Q: What does rev-vdW-DF2 give for the reaction Ir(Me-amd)* → Ir* + Me-amd* on Ir(111) (Me-amd: N,N'-dimethylacetamidinate)?
A: The Ir-N distance in the transition state (breaking bond) is 2.60 Å, the magnitude of the transition state's imaginary frequency (rigid slab) is 46 cm-1, the net Bader charge on the adsorbate in the transition state is -0.26 e and the zero-point correction to the forward barrier is 0.02 eV.

Q: What does rev-vdW-DF2 give for the reaction Ir(Me-amd)* + H* → Ir* + HMe-amd* on Al/Ir-terminated IrAl(110) (HMe-amd: N,N'-dimethylacetamidine, Me-amd: N,N'-dimethylacetamidinate)?
A: The Ir-N distance in the transition state (breaking bond) is 2.20 Å, the N-H distance in the transition state (forming bond) is 1.50 Å, the magnitude of the transition state's imaginary frequency (rigid slab) is 686 cm-1, the net Bader charge on the adsorbate in the transition state is -1.29 e and the zero-point correction to the forward barrier is -0.02 eV.